Calculated properties

| compound | symmetry | theory | V/N [A^3/atom] |
|---|---|---|---|
| ZrNbGe | P4/nmm | vdW-DF2 | 20 |
| Li3AlGa2O6 | C2/m | MACE-MPA-0 (machine-learned potential) | 9 |
| La2AgCu | Amm2, #38 | PET-OMat-S (machine-learned potential) | 27 |
| CdGa4P4Se | R3m | r2SCAN | 22 |